Calculated properties

* bcc Mo(111) surface vacancy, extended 135-site supercell, bulk-truncated surface: RPBE (remark: the same calculation in r2SCAN missed its lab check on pure metals' adatoms; this ideal face wouldn't be stable in equilibrium) activation energy for migration 1.50 eV
* Mo3Si [Pm-3n], vacancy on the Mo sublattice: r²SCAN (remark: this method missed its lab check on diffusion in compounds) Em 1.41 eV, sum of defect formation energy and migration barrier, stoichiometric crystal at 300 °C 3.44 eV
* TaN [P-6m2], migration of the Si interstitial: HSE06 on r²SCAN geometries (remark: not checked against measurements; a hybrid on so coarse a k-mesh is unreliable in a metal) barrier to migration parallel to the (001) plane 2.94 eV
* Al adatom on Al4Ca(112) (I4/mmm phase, Al-terminated), lowest-energy termination, no surface reconstruction: RPBE (remark: the same calculation in r2SCAN missed its lab check on pure metals' adatoms) energy barrier to migration parallel to [-110] 0.67 eV, diffusion activation energy Q = E_f + Em along [-110], stoichiometric crystal at 300 °C 1.08 eV, migration barrier perpendicular to [-110] 0.81 eV, diffusion activation energy normal to [-110], including the defect formation energy, for the stoichiometric crystal at 300 °C 1.22 eV
* C54 TiSi2 [Fddd], Ni migration by the vacancy mechanism, path: the lowest for long-range travel along one line, on Ti's site, paired with a vacancy of Ti: GGA-PBEsol (remark: not checked against measurements) Em 3.94 eV, pressure derivative of the migration barrier, dE_m/dP 9.6 Å^3, ∂Em/∂ε_biax in the (001) plane, tensile strain positive -156 meV/%, strain coefficient of the migration energy under uniaxial tension along [100] -37 meV/%
* Ti2N [P4_2/mnm], migration of the Al interstitial: HSE06 on r²SCAN geometries (remark: not checked against measurements; a hybrid on so coarse a k-mesh is unreliable in a metal) migration barrier Em (∥ [001]) 0.08 eV
* HfZrO4 [Pc], migration of the C interstitial, an ordered alloy, path: the lowest for long-range travel along one line, charge -2: HSE (remark: not checked against measurements) Em 1.44 eV
* Al3Zr [Pm-3m], V_Al-V_Zr divacancy: GGA-PBEsol (remark: the same calculation in r2SCAN missed its lab check on diffusion in compounds; a lower path may exist) Em 2.31 eV, sum of defect formation energy and migration barrier, stoichiometric crystal at 300 °C 3.81 eV, migration barrier Em (reference: lowest metastable intermediate on the minimum-energy path) 2.20 eV
* o-HfO2 [Pca2_1], migration of the Ti interstitial, path: the lowest for long-range travel along one line, charge +4: r²SCAN (remark: not checked against measurements) Em 2.63 eV, pressure derivative of the migration barrier, dE_m/dP -3.6 Å^3, ∂Em/∂ε_biax in the (001) plane, tensile strain positive 110 meV/%, strain coefficient of the migration energy under uniaxial tension along [100] 71 meV/%
* the Ca adatom on Ca-terminated C15 Al2Ca(111), top atoms shifted to the lowest form found in the cut's own cell: r²SCAN (remark: this method missed its lab check on pure metals' adatoms; uses lower magnetic states in which it wasn't relaxed; this form of the face wouldn't be stable in equilibrium) activation energy for migration 0.33 eV, E_f + Em, stoichiometric, 300 °C 1.65 eV
* RuAl [Pm-3m], Au diffusion via vacancies, substitutional on the Ru site, paired with V_Ru: optB86b-vdW on r²SCAN geometries (remark: not checked against measurements; an upper bound; activation energies built on it missed their lab check) barrier to long-range 3D migration 2.36 eV, highest saddle-point energy for solute jumps, relative to the most stable solute–vacancy pair 1.92 eV
* NiSi [Pnma], Ni interstitial: GGA-PBEsol (remark: the same calculation in r2SCAN missed its lab check on diffusion in compounds) migration energy along a 2.05 eV, diffusion activation energy Q along the a axis, defect formation plus migration, stoichiometric composition at 300 °C 3.37 eV, migration barrier along b 1.98 eV, Qb (formation plus migration), stoichiometric composition at 300 °C 3.29 eV, Em along c 1.98 eV, c-axis diffusion activation energy Q, E_f + Em, stoichiometric composition at 300 °C 3.29 eV
* diffusion of the Al interstitial or interstitialcy along the Σ5 (310)[001] symmetric tilt grain boundary in diamond-cubic Si, defect charge +1: GGA-PBEsol (remark: not checked against measurements; no finite-size charge correction) [001] migration barrier 0.47 eV
* MgO [Fm-3m], F migration by the interstitial mechanism, path: the lowest for long-range travel, charge -1: HSE (remark: not checked against measurements) Em 0.80 eV, pressure derivative of the migration barrier, dE_m/dP 2.2 Å^3, strain derivative of the migration barrier for biaxial strain in the (001) plane (tensile positive), minimum over orientations -287 meV/%, highest slope of migration energy vs. tensile biaxial strain in the (001) plane among hop orientations 97 meV/%, minimum strain derivative of the migration barrier over orientations, uniaxial stress along [110] (tensile strain positive) -190 meV/%, highest change in migration barrier per unit tensile strain over all orientations, uniaxial stress along [110] 46 meV/%
* hexagonal close-packed Ru, Ru-vacancy-assisted migration of Ru-site In, path: the lowest for long-range travel: RPBE Em 2.40 eV
* wurtzite AlN, migration of the Ga interstitial, path: the lowest for long-range travel within one plane, charge +3: HSE (remark: not checked against measurements) Em 1.53 eV
* OsSi [Pm-3m], Si_Os–V_Os defect complex: RPBE (remark: the same calculation in r2SCAN missed its lab check on diffusion in compounds; its lowest form is 2 × Os vacancy plus Si interstitial) Em 2.78 eV, sum of defect formation energy and migration barrier, stoichiometric crystal at 300 °C 6.10 eV, migration barrier Em (reference: lowest metastable intermediate on the minimum-energy path) 2.29 eV, saddle-point energy relative to the unreconstructed defect 2.75 eV
* extra Si atom adsorbed on the terminating Si/Zr layer of CrB-type ZrSi(111), lowest-energy termination, no surface reconstruction: r²SCAN (remark: this method missed its lab check on pure metals' adatoms; the path runs obliquely to this direction) energy barrier to migration parallel to [1-10] 0.89 eV, diffusion activation energy Q = E_f + Em along [1-10], stoichiometric crystal at 300 °C 1.34 eV, migration barrier perpendicular to [1-10] 0.89 eV, diffusion activation energy normal to [1-10], including the defect formation energy, for the stoichiometric crystal at 300 °C 1.34 eV
* W2C [P-31m], migration of the Ni interstitial: RPBE on r²SCAN geometries (remark: not checked against measurements) barrier to migration parallel to the (001) plane 2.09 eV, barrier to long-range 3D migration 2.37 eV, solution energy at the highest saddle point, relative to bulk Ni 4.54 eV
* zinc-blende GaAs [F-43m], Cl migration by the interstitial mechanism, path: the lowest for long-range travel, charge +1: HSE Em 1.18 eV
* zinc-blende AlAs [F-43m], migration of the Li interstitial, path: the lowest for long-range travel, charge +1: r²SCAN (remark: not checked against measurements) Em 0.69 eV, pressure derivative of the migration barrier, dE_m/dP 2.3 Å^3, ∂Em/∂ε_biax in the (001) plane, tensile strain positive -11 meV/%, minimum strain derivative of the migration barrier over orientations, uniaxial stress along [110] (tensile strain positive) -14 meV/%, highest change in migration barrier per unit tensile strain over all orientations, uniaxial stress along [110] 3 meV/%
* CaF2-type CoSi2, Si-vacancy-assisted migration of Si-site B, path: the lowest for long-range travel: GGA-PBEsol (remark: not checked against measurements) Em 1.27 eV
* the Al vacancy on Al-terminated D022 Al3Ta(101), ideal cut, lowest-energy termination: r²SCAN (remark: this method missed its lab check on pure metals' adatoms; this ideal face wouldn't be stable in equilibrium) energy barrier to migration parallel to [010] 0.79 eV, diffusion activation energy Q = E_f + Em along [010], stoichiometric crystal at 300 °C 1.06 eV, migration barrier perpendicular to [010] 1.03 eV, diffusion activation energy normal to [010], including the defect formation energy, for the stoichiometric crystal at 300 °C 1.30 eV
* diffusion of the Si vacancy along the (114)[1-10] symmetric tilt grain boundary in C11b MoSi2: r²SCAN (remark: not checked against measurements) [1-10] migration barrier 0.40 eV, [22-1] migration barrier 2.47 eV, minimum migration barrier over directions, relative to the bulk value -0.18 eV, migration barrier in the easiest direction minus the bulk's, plus the segregation energy -2.71 eV
* Ag [Fm-3m], Ti migration by the vacancy mechanism, path: the lowest for long-range travel, on Ag's site, paired with a vacancy of Ag: RPBE Em 0.72 eV
* diffusion of the interstitial C in bulk θ-CuAl2: RPBE (remark: not checked against measurements) migration energy barrier 0.78 eV
* 4H-SiC, migration of the Zr interstitial, path: the lowest for long-range travel within one plane, charge 0: HSE (remark: a change of spin could lower the barrier; not checked against measurements) Em 2.02 eV, pressure derivative of the migration barrier, dE_m/dP 0.4 Å^3
* diffusion of the Si self-interstitial along the coincidence interface of Si-terminated CoSi2(111) with bcc Ta(110), near-coincidence match 5:8, rotated through 24.7°, Ta layer strained in plane by 0.5% and -1.5%: r²SCAN (remark: this method missed its lab check; an idealized interface; metastable, as the host can rebuild around the defect; the defect's lowest form includes an antisite, and might come apart) [-101] migration barrier 0.44 eV, [1-21] migration barrier 0.44 eV, minimum migration barrier over directions, relative to the bulk value -2.59 eV, migration barrier in the easiest direction minus the bulk's, plus the segregation energy -2.81 eV
* Al adatom on Al-terminated fluorite AuAl2(111), lowest-energy termination, no surface reconstruction: GGA-PBEsol (remark: the same calculation in r2SCAN missed its lab check on pure metals' adatoms; this ideal face wouldn't be stable in equilibrium) activation energy for migration 0.81 eV
* TaSi2 [P6_222], migration of the Ti interstitial: optB86b-vdW on r²SCAN geometries (remark: not checked against measurements) migration barrier Em (∥ [001]) 0.54 eV, barrier to long-range 3D migration 0.54 eV, solution energy at the highest saddle point, relative to bulk Ti 4.91 eV
* Al2Ti [Cmmm], Al_Ti–V_Ti defect complex, in the setting with a < b: r²SCAN (remark: this method missed its lab check on diffusion in compounds; may not be converged with the cell's size; uses lower magnetic states in which it wasn't relaxed) migration barrier along b 2.53 eV, Qb (formation plus migration), stoichiometric composition at 300 °C 4.97 eV, b-direction migration barrier Em (reference: lowest metastable intermediate on the path) 2.44 eV
* NiAl [Pm-3m], Li diffusion via vacancies, substitutional on the Ni site, paired with V_Ni: r²SCAN (remark: not checked against measurements; an upper bound; activation energies built on it missed their lab check) barrier to long-range 3D migration 2.87 eV, highest saddle-point energy for solute jumps, relative to the most stable solute–vacancy pair 1.84 eV